Crystal & System & Method & Remark & Result \\
\hline
bare monoclinic HfO₂(-111) & reaction HfCl4 → HfCl3* + Cl* (dissociative adsorption), 1.31 nm² surface cell & transition-state theory on rev-vdW-DF2//r2SCAN+rVV10 & r2SCAN+rVV10 missed its lab check on barriers; a lower path may exist & log10 of the rate constant of crossing the barrier in s⁻¹ (from the adsorbed state, 100 °C) 2.4; log10 of the rate constant of crossing the barrier in s⁻¹ (from the adsorbed state, 200 °C) 4.5; log10 of the rate constant of crossing the barrier in s⁻¹ (from the adsorbed state, 300 °C) 5.9; log10 of the rate constant of crossing the barrier in s⁻¹ (from the adsorbed state, 400 °C) 6.8 \\
clean Si(001) 2×1 & reaction SiF4(g) → SiF3* + F* (dissociative adsorption; the two halves go to the two atoms of one dimer) at whichever two nearby dimer atoms give the lowest path (bare Si and bare Si), 2.36 nm² surface cell & transition-state theory on HSE06-D3(BJ)//r2SCAN+rVV10 & r2SCAN+rVV10 missed its lab check on barriers & log10 of the rate constant of crossing the barrier in s⁻¹ (from the adsorbed state, 800 °C) 9.4; log10 of the rate constant of crossing the barrier in s⁻¹ (from the adsorbed state, 1000 °C) 9.7 \\